crystal & case & functional & remark & result \\
\hline
Mg-doped wurtzite AlN with 18.8% cation substitution and compensating N vacancies on 6.25% of N sites & stress-free, one quasi-random Al39Mg9N45 cell, uniform polarization reversal through the layered hexagonal structure & LDA & the same calculation in r2SCAN+rVV10 missed its lab check; real films switch at far lower fields & intrinsic coercive field from the maximum slope of the switching path, forward 14.9 MV/cm; intrinsic coercive field for backward switching, from the steepest slope of the energy path 14.7 MV/cm \\
amorphous In-Ga-O with In:Ga = 2:1 & O atom (bonded to 2 In and 1 Ga at 1.84 to 2.15 Å), defect-free, quenched sample 6 & r2SCAN & such values missed their lab check; a learned potential made the glass & ¹⁷O quadrupole coupling constant (C_Q) 5.09 MHz; quadrupole asymmetry parameter η 0.37 \\
monoclinic hafnia & Ag interstitial (Ag_i), charge 0, spin 1/2, about C1 symmetry, nucleus: Ag with 3 O at 2.13 to 2.32 Å and 4 Hf at 2.57 to 2.83 Å, part of the defect and with the most spin & PBEsol on HSE06 geometries & transition-metal guests' couplings missed their lab check; this charge is never the stable one & silver-107 anisotropic hyperfine interaction parameter b (with A∥ = a + 2b) -8.32 MHz \\
amorphous InGaZnO4 (cooled at 3 K/ps) & H atom (of a hydroxyl; nearest O at 0.968 and 2.22 Å; its O has Zn at 2.08 Å (which has 3 O), In at 2.15 Å (6 O), In at 2.43 Å (6 O)) at interstitial H (charge -1; as a hydroxyl; nearest metals Zn at 2.5 Å, In at 2.6 Å, In at 2.7 Å, In at 2.7 Å and In at 2.7 Å) & LAK on r²SCAN geometries & such values missed their lab check, which had only other elements; a learned potential made the glass; metals trap two of the electrons, and in HSE06 such forms are almost never as stable as charge +1; includes a lasting rearrangement of the glass & ²H quadrupole coupling C_Q (eQV_zz/h) 0.291 MHz; quadrupole asymmetry parameter η 0.03 \\